Simulation summary

DD-PBE0 on HSE06 geometries run on wurtzite aluminium nitride (space group P6_3mc, hexagonal), Li_Al, charge +1, spin 3/2, about C3v symmetry, nucleus: Al with 4 N at 1.87 to 1.90 Å, 1.9 Å from the atom with the most spin, mean of 6 alike finished: quadrupole coupling eQVzz/h of ²⁷Al = 3.92 MHz, net spin on the atom (in its Voronoi cell) = -0.003 electrons